DFT results

r2SCAN meta-GGA run on non-crystalline Ga-Zn oxide of metal composition Ga:Zn = 1:2, Zn atom (bonded to 5 O; to 4 O without the defect; 2.49 Å from the defect) at interstitial H (charge -1; as a hydroxyl; nearest metals Zn at 2.5 Å, Zn at 2.6 Å, Ga at 2.7 Å, Zn at 2.7 Å and Ga at 2.7 Å) (remark: such values missed their lab check; a learned potential made the glass; metals trap two of the electrons, and in HSE06 such forms are almost never as stable as charge +1; includes a lasting rearrangement of the glass) finished: quadrupole coupling C_Q of ⁶⁷Zn = -26.4 MHz, field-gradient asymmetry η = 0.81
LDA on r2SCAN+rVV10 geometries run on short-circuited MoN(0001)/Zn0.67Mg0.33O(0001)/MoN(0001) capacitor with a wurtzite film and N-terminated electrodes, single-domain ordered alloy film of 8 cation planes, less abundant cation in zigzag chains, atomically sharp contacts to NiAs-type MoN strained to the film (remark: the same calculation in r2SCAN+rVV10 missed its lab check; an electrode reconstructed; carriers spilled into the film in r2SCAN+rVV10, so barriers and fields reflect a pinned band edge, not the interface; includes any change in the interface's bonding) finished: change in the electron barrier on polarization switching (pointing away from the electrode minus toward it) = 0.54 eV
PBEsol ΔSCF on r2SCAN+rVV10 geometries run on bare Si0.5Ge0.5(100), with buckled dimers (p(2×2)), surface Si atom (bonded to 3 Ge, and to O of the adsorbate; 0.6 Å below the adsorbate-free surface's top heavy atom) beside intact adsorbed CO2, coverage 0.82 per nm² (remark: one random arrangement of the alloy) finished: core-level Si 2p3/2 binding energy (from the vacuum level of the adsorbate-free surface, calibrated to one measured line) = 104.71 eV, core-level Si 2p3/2 binding-energy shift (relative to the substrate's own line) = 0.41 eV
r2SCAN with semicore states run on amorphous mixed oxide of indium, gallium and zinc in the atomic proportions 3:2:1, In atom (bonded to 6 O at 2.08 to 2.46 Å), sample 4, generated by quenching, no defect introduced (remark: such values missed their lab check, which had only other elements; a learned potential made the glass) finished: quadrupole coupling C_Q of ¹¹⁵In = -309 MHz